Simulation summary

We ran TASK on an O dangling bond backed by a single Si near the interface of amorphous SiO2 deposited on monolayer MoS2 (at a depth of 0.5 Å in amorphous SiO2 from interface 1) (remark: one site in one model; includes a wider rearrangement of the stack; not converged with the cell's size; the same calculation in HSE06 missed its lab check) and found that its transition level above valence band of monolayer MoS2 (+1/-1) is 0.30 eV.